{"formula": "GeRu3O8", "sg": "Immm", "xc": "r²SCAN", "magnetic moment per atom [μB per atom]": 0.17}
{"formula": "BaAg2Bi2", "sg": "P4/nmm, No. 129", "xc": "r²SCAN", "ΔHf [eV atom⁻¹]": -0.47}